Computed values

formula  space group  system  theory  remark  electron effective mass m* [m0]
ordered Ba0.5Ca0.5TiO3  Imm2  -  PBEsol  -  0.89
ScInGa2S6  R3  -  PBEsol  -  0.40
MgPbHfTiO6  Amm2  at a pressure of 6 GPa  GLLB-SC  -  1.14
ordered WS1.25Te0.75  Pm  -  vdW-DF-cx  doubtful  0.59
ordered Sn0.2Si0.8C  I-4  -  PBEsol  doubtful  0.31
Ba2AlNbO6  P4/mmm  -  PBEsol+U  doubtful: the gap is so narrow that the bands may be inverted  0.39
Zr3PtS8  R-3m  -  GFN1-xTB (tight binding)  -  0.80
ordered Sn0.25Ge0.75Se  Pm  shear strain of +3.38% between the [010] and [001] directions  rev-vdW-DF2  -  0.23
LiInPCl  R3m  -  PBE+D3(BJ)  -  0.46
ordered Mg0.25Cd0.25Zn0.5S  Amm2  (010) plane strained biaxially by +2.4%  WC  -  0.16
calcium fluoride  Fm-3m  (001) plane strained biaxially by -1%  PBEsol  -  0.54
In2VPO8  Amm2  +3.6% (001) biaxial strain, out-of-plane dimension fixed  rev-vdW-DF2  -  0.52